Calculated properties

r2SCAN+rVV10 predicts that the reaction AsH3(g) + H* → AsH2* + H2(g) (exchange with a surface group; the molecule's H atom bonds to the surface group's H atom, and the rest of the molecule stays on the surface) at a surface P atom on H-covered In<sub>0.5</sub>Ga<sub>0.5</sub>P(001), 2×2 reconstructed (every dimer bearing a single H, lateral cell area of 1.28 nm²) (remark: one random arrangement of the alloy) has a ZPE correction to the activation barrier, relative to the adsorbed state of -0.06 eV, a zero-point energy correction to the transition-state energy relative to the separated reactants of -0.03 eV, a zero-point vibrational energy (ZPVE) correction to the adsorption energy of the reactant before it reacts of 0.04 eV and a zero-point vibrational energy (ZPVE) correction to the reaction energy between separated reactants and separated products of -0.12 eV.
LAK + Boltzmann transport with a constant mean free path predicts that BaGa<sub>2</sub>H<sub>2</sub> in #164 (cell and coordinates from the r²SCAN meta-GGA) (remark: not checked against measurements; its Fermi surface is small, so slight doping could change this greatly) has a three-axis-averaged transverse orbital Δρ/ρ(0) at Bℓ = 100 T nm (ℓ the mean free path) of 3.8 %, a three-axis-averaged transverse orbital Δρ/ρ(0) at Bℓ = 1000 T nm (ℓ the mean free path) of 200 %, a longitudinal orbital magnetoresistance Δρ/ρ at Bℓ = 100 T nm, averaged over three axes of 0.94 % and a longitudinal orbital magnetoresistance Δρ/ρ at Bℓ = 1000 T nm, averaged over three axes of 21 %.
optB88-vdW//rev-vdW-DF2 predicts that adsorbed CH<sub>2</sub>CCH<sub>2</sub> on Al-terminated RuAl(100) (remark: the same calculation in rev-vdW-DF2 missed its lab check on binding energies) has a harmonic Gibbs free energy of adsorption at 10 Pa and 200 °C of -0.52 eV, a harmonic Gibbs free energy of adsorption at 10 Pa and 300 °C of -0.25 eV and a harmonic Gibbs free energy of adsorption at 10 Pa and 400 °C of 0.02 eV.
scalar-relativistic CCSD(T) gives an isolated neutral Y–Tc atom pair (energies in the center-of-mass system, classical scattering by the repulsive branch of the lowest state identified) (remark: not checked against measurements; less sure, as one determinant describes the pair poorly) a momentum transfer cross-section σ<sub>mt</sub> at a collision energy of 100 eV of 4.50 Å², a momentum transfer cross-section σ<sub>mt</sub> at a collision energy of 300 eV of 3.00 Å², a momentum transfer cross-section σ<sub>mt</sub> at a collision energy of 1000 eV of 1.71 Å² and a momentum transfer cross-section σ<sub>mt</sub> at a collision energy of 3000 eV of 0.891 Å².